DFT results

Formula  Symmetry  Case  Functional  Remark  Result
CdHg2Zn2S5  R3m  -  r²SCAN  -  V/N 23.2 A^3/atom
famatinite-type In3GaAs4  I-42m  +3% uniaxial strain along [001]  r²SCAN  -  mean strain normal to the load axis -0.987 %
tetragonal V2FeNi3  P4/mmm  -  GGA-PBEsol  -  enthalpy of formation -0.15 eV per atom
rhombohedral CaNiAl4Ge2  R-3m  -  GGA-PBEsol  -  calculated electronic band gap 0.00 eV
monoclinic K2LiAgPbO4  Cm  -  HLE16  doubtful  directionally averaged hole effective mass (harmonic mean) 4.832 m₀
Hf2NbGa2  P4/mbm  -  r²SCAN  -  V/N 18.3 A^3/atom
SrAu2  P6/mmm  -  GGA-PBEsol  without LO-TO splitting  highest Γ-point phonon frequency 128 cm-1
CoPt6Sn  P4/mmm  -  HSE  -  density of states within about 0.2 eV of the Fermi energy 0.354 states/eV per atom; spin polarization ratio near the Fermi energy -13.16 %; largest local magnetic moment (spin contribution) 2.535 Bohr magnetons
monoclinic Cu2HgGeSTe3  Cm  -  MACE-MPA-0 (machine-learned potential)  -  V/N 27.4 A^3/atom
TiTaCo2Al4  Pmm2  -  r²SCAN  -  unit cell dimension a 2.887 Å; b-axis lattice constant 4.320 Å; unit-cell parameter c 8.969 Å; crystallographic density Dx 6.748 g/cm³; average nearest-neighbor distance ⟨dNN⟩ 2.502 Å; shortest bond length from Al to its first coordination sphere 2.417 Å
AgNi2IO6  R3  -1% biaxial strain in the (0001) plane  PET-OMat-S (machine-learned potential)  not the ground state  energy relative to the unstrained structure 1.812 meV per atom; average of the two in-plane principal stresses (tension taken as positive) -2.428 GPa
cubic Nb15In  Pm-3m  +4.5% shear strain between [001] and [110]  PBEsol+DMFT  -  largest long-lived d-shell local moment in the paramagnetic state 0.137 Bohr magnetons; largest instantaneous d-shell magnetic moment 1.748 Bohr magnetons; quasiparticle mass enhancement 1.117